Calculated properties

We ran HSE06 on r²SCAN geometries on an In atom (neighbours O at 2.13, 2.14, 2.19, 2.27, 2.30 and 2.34 Å; nearest metal Zn at 3.09 Å; 4.17 Å from the defect) at interstitial H (charge 0; as H on metal; nearest metals Zn at 1.6 Å, In at 2.0 Å, Zn at 2.5 Å, Zn at 2.7 Å and Ga at 3.0 Å) in InGaZnO4 (amorphous) (remark: a learned potential made the glass; the structure isn't a minimum in HSE06; this method's Ga and In couplings were 30 to 70% too small in two measured radicals; the isotropic part lacks core polarization; this form is never the stable one in HSE06) and found that its ¹¹⁵In isotropic hyperfine coupling constant is -23.6 MHz, its ¹¹⁵In hyperfine coupling tensor principal component (smallest in magnitude) is -22.3 MHz, its ¹¹⁵In HFCC (intermediate-magnitude principal component) is -23.6 MHz and its largest-magnitude principal value of the ¹¹⁵In hyperfine tensor is -24.9 MHz.